Task: estimate the LC-ωPBE-D3(BJ)/SMD//B3LYP-D4 result for the breaking of the Si-O bond of Si(OH)₃-OH by acid hydrolysis with H₃O⁺ as the aqueous etchant (4 further explicit waters, etchant at 1 mol/L, associative path) (remark: this method missed its lab check; probably too high, as the hydronium must stay beside the bond).
Answer: Gibbs energy barrier at 25 °C (largest rise from the reactants or any minimum reached first) 70.2 kJ/mol and log10 of the Eyring rate per bond in s⁻¹ (25 °C, 1 mol/L of etchant) 0.5